Within r²SCAN, K₂Na₂Gd₄Nb₂O₁₃ (C2/c) is found to have an average Bader volume of K of 19.1 Å^3, an average Bader volume of Na of 8.0 Å^3, an average Bader volume of Gd of 14.8 Å^3, an average Bader volume of Nb of 10.2 Å^3 and an average Bader volume of O of 15.7 Å^3.

Within r²SCAN+rVV10, Sn₃S₄ (R3̄m) is found to have a density of states at the Fermi energy of 0.28 per eV per atom.

Within r²SCAN+rVV10, PtInTe₄ (C2/m) is found to have an interband part of Im ε(ω) at a photon energy of 3 eV of 14 and an interband part of Im ε(ω) at a photon energy of 5 eV of 6.8.

Sr2PdGa3Al4 (P-4m2) was studied in r²SCAN, where its optical absorption per unit volume of a small spherical particle in water between 400 and 700 nm equals 12 μm²/μm³ and its optical absorption per unit volume of a small spherical particle in water between 700 and 1350 nm equals 6.8 μm²/μm³.

Within r²SCAN, Y₂Rh₃Cu (R3̄m) is found to have a modulus of rigidity (G) of 49.6 GPa, a Young modulus of 134 GPa, a ν of 0.35, a crystal density of 8.85 g/cc, an inverse volume compressibility of 148 GPa and a universal anisotropy index A^U of 0.53.

H-type La2Si2O7 (P-1) was studied in r²SCAN, where its elastic modulus c24 equals 2.2 GPa, its elastic modulus c25 equals 4.7 GPa, its elastic modulus c26 equals -1.4 GPa, its elastic modulus c34 equals -14.5 GPa, its elastic modulus c35 equals 7.4 GPa and its elastic modulus c36 equals 3.8 GPa.

C30H24Cl2N8O2 (P-1) was studied in r²SCAN+rVV10 shifted to the HSE06 gap, where its 589 nm refractive index for polarization 38° off the c-axis equals 1.59, its real part of the refractive index at 589 nm with the electric field 35° off the b axis equals 1.93 and its n (λ = 589 nm, E at 36° to a) equals 2.07.

Within r²SCAN, the Mössbauer hyperfine parameters of 193Ir in Rb₂TlIrO₄ (I4̄m2) is found to have an isomer shift (IS) at the Ir site relative to Ir metal of 2.71 mm/s.